First-principles data

According to AM05, Zn4S2SeTe in R3m, no. 160 has a density of states N(E) averaged over approximately E_F ± 0.2 eV of 0.164 states/eV per atom.

According to DFT (LDA), TaMoNiAl in F-43m, no. 216 has a density of states N(E) averaged over approximately E_F ± 0.2 eV of 0.521 states/eV per atom and an average band velocity magnitude at E_F of 2.357 10⁵ m/s.

According to r2SCAN+rVV10, TaCr2InB4 in Pmmm, no. 47 has a density of states N(E) averaged over approximately E_F ± 0.2 eV of 0.448 states/eV per atom.

At the HSE12 level, Cu2Al3 in P-3m1, no. 164 (+2.4% strain along the [1-100] axis, no transverse cell relaxation) shows a density of states N(E) averaged over approximately E_F ± 0.2 eV of 0.182 states/eV per atom.

According to DFT (r2SCAN), rutile molybdenum dioxide (remark: doubtful: the cells may differ in a second way, such as a distortion that only some of them made, so their differences needn't come from the stated change) has a density of states N(E) averaged over approximately E_F ± 0.2 eV of 0.201 states/eV per atom, a spin polarisation of the electronic states near the Fermi level of 100 % and a largest on-site spin moment of 1.860 Bohr magnetons.

According to DFT (LDA), CoNi7 in P-6m2, no. 187 has a density of states N(E) averaged over approximately E_F ± 0.2 eV of 1.662 states/eV per atom, a spin polarisation of the electronic states near the Fermi level of -79.49 %, a G_Hill of 97.81 GPa, an aggregate Young's modulus Y (VRH) of 260.1 GPa, a second-order elastic constant C11 of 409.7 GPa and a second-order elastic constant C12 of 190.8 GPa.

According to AM05, SrPtGa6 in P4/mmm has a density of states N(E) averaged over approximately E_F ± 0.2 eV of 0.283 states/eV per atom.

At the DFT (PBEsol) level, Ni3Cu in Pmmn, no. 59 shows a density of states N(E) averaged over approximately E_F ± 0.2 eV of 1.434 states/eV per atom, a spin polarisation of the electronic states near the Fermi level of -69.80 %, a G_Hill of 79.40 GPa, an aggregate Young's modulus Y (VRH) of 211.9 GPa, a largest on-site spin moment of 0.515 Bohr magnetons and a Poisson's ratio (Voigt–Reuss–Hill average) of 0.334.

At the r2SCAN-L level, Ta7Co in Im-3m, no. 229 shows a density of states N(E) averaged over approximately E_F ± 0.2 eV of 1.095 states/eV per atom.

According to DFT (PBEsol), Cr3IrN in Pm-3m has a density of states N(E) averaged over approximately E_F ± 0.2 eV of 1.339 states/eV per atom, a G_Hill of 185.8 GPa, an aggregate Young's modulus Y (VRH) of 468.4 GPa, a second-order elastic constant C11 of 607.2 GPa, a second-order elastic constant C12 of 185.5 GPa and a second-order elastic constant C44 of 170.7 GPa.

At the DFT (r2SCAN) level, CoNi5 in Amm2 shows a density of states N(E) averaged over approximately E_F ± 0.2 eV of 1.304 states/eV per atom, a spin polarisation of the electronic states near the Fermi level of -78.27 % and a largest on-site spin moment of 2.052 Bohr magnetons.

According to hybrid DFT (HSE06), Sc4GaC2Bi in P-6m2, no. 187 (at the lattice parameters of Sc4GaC2Sb) has a density of states N(E) averaged over approximately E_F ± 0.2 eV of 0.214 states/eV per atom, a G_Hill of 70.40 GPa, an aggregate Young's modulus Y (VRH) of 173.7 GPa, a second-order elastic constant C11 of 220.0 GPa, a second-order elastic constant C12 of 73.35 GPa and a second-order elastic constant C13 of 44.92 GPa.

According to hybrid DFT (HSE06), Pt2PbGa2 in P63/mmc, no. 194 has a density of states N(E) averaged over approximately E_F ± 0.2 eV of 0.282 states/eV per atom.

According to hybrid DFT (HSE06), Y5CoAu4 in P4/mmm, no. 123 has a density of states N(E) averaged over approximately E_F ± 0.2 eV of 0.526 states/eV per atom, a spin polarisation of the electronic states near the Fermi level of -1.15 % and a largest on-site spin moment of 1.782 Bohr magnetons.

According to DFT (PBEsol), La4PTe2Se in P2/m, no. 10 (at the lattice parameters of La4PTe2S) has a density of states N(E) averaged over approximately E_F ± 0.2 eV of 0.453 states/eV per atom, a G_Hill of 36.89 GPa, an aggregate Young's modulus Y (VRH) of 95.39 GPa, a Poisson's ratio (Voigt–Reuss–Hill average) of 0.293, a longitudinal sound velocity v_l (polycrystalline) of 4.366 km/s and a v_t (polycrystal) of 2.363 km/s.

According to vdW-DF2, Sc2FeZn4Ge2 in I4/mmm, no. 139 (at the lattice parameters of Sc2FeAl4Ge2) has a density of states N(E) averaged over approximately E_F ± 0.2 eV of 0.464 states/eV per atom, a spin polarisation of the electronic states near the Fermi level of -21.81 % and a largest on-site spin moment of 2.274 Bohr magnetons.

According to DFT (PBEsol), Y3Os2Au in P4/mmm, no. 123 has a density of states N(E) averaged over approximately E_F ± 0.2 eV of 0.449 states/eV per atom, a G_Hill of 49.51 GPa, an aggregate Young's modulus Y (VRH) of 130.7 GPa, a second-order elastic constant C11 of 204.9 GPa, a second-order elastic constant C12 of 65.60 GPa and a second-order elastic constant C13 of 97.07 GPa.

At the HSE12s level, TiCo2Al5 in P2/m shows a density of states N(E) averaged over approximately E_F ± 0.2 eV of 0.363 states/eV per atom.

At the DFT (r2SCAN) level, Rb2TaBr6 in Fm-3m, no. 225 shows a density of states N(E) averaged over approximately E_F ± 0.2 eV of 1.032 states/eV per atom, a G_Hill of 7.32 GPa, an aggregate Young's modulus Y (VRH) of 18.69 GPa, a second-order elastic constant C11 of 20.36 GPa, a second-order elastic constant C12 of 10.72 GPa and a second-order elastic constant C44 of 9.69 GPa.

At the r2SCAN-L level, VNbCo6 in P-6m2, no. 187 shows a density of states N(E) averaged over approximately E_F ± 0.2 eV of 0.857 states/eV per atom.

At the WC level, Sn3S in Pmm2 (remark: doubtful) shows a density of states N(E) averaged over approximately E_F ± 0.2 eV of 0.400 states/eV per atom and an average band velocity magnitude at E_F of 7.185 10⁵ m/s.

According to DFT (r2SCAN), TaCu3 in P-6m2 has a density of states N(E) averaged over approximately E_F ± 0.2 eV of 0.506 states/eV per atom, an average band velocity magnitude at E_F of 5.481 10⁵ m/s, a G_Hill of 37.70 GPa, an aggregate Young's modulus Y (VRH) of 104.6 GPa, a second-order elastic constant C11 of 194.6 GPa and a second-order elastic constant C12 of 154.8 GPa.

At the DFT (PBEsol) level, NbV4Co in F-43m, no. 216 shows a density of states N(E) averaged over approximately E_F ± 0.2 eV of 1.252 states/eV per atom, a spin polarisation of the electronic states near the Fermi level of 4.95 % and a largest on-site spin moment of 1.219 Bohr magnetons.

At the r2SCAN+rVV10 level, Ge2TiSe2Te2 in C2/m, no. 12 (remark: doubtful: the cell's symmetry or starting geometry may have kept it from a lower structure) shows a density of states N(E) averaged over approximately E_F ± 0.2 eV of 0.273 states/eV per atom.